Simulation summary

With r2SCAN, we obtain for rhombohedral Cu2 Ga1 Ir1 Sc4 (R-3m) a plasma frequency of 3.87 eV, a root mean square (RMS) electron velocity on the Fermi surface of 4.29 ×10⁵ m/s, an interconnect figure of merit ρλ of 14.7 ×10⁻¹⁶ Ω m², a minimum plasma energy ħω_p of 3.73 eV, a maximum plasma energy ħω_p of 3.93 eV and a resistivity scaling figure of merit ρλ for the best axis of 14.2 ×10⁻¹⁶ Ω m².
Calculations on monoclinic C1 O3 Zr8 (C2/m) with r2SCAN yield a plasma frequency of 2.68 eV, a root mean square (RMS) electron velocity on the Fermi surface of 2.73 ×10⁵ m/s, an interconnect figure of merit ρλ of 21.1 ×10⁻¹⁶ Ω m², a minimum plasma energy ħω_p of 2.23 eV, a maximum plasma energy ħω_p of 3.39 eV and a resistivity scaling figure of merit ρλ for the best axis of 14.4 ×10⁻¹⁶ Ω m².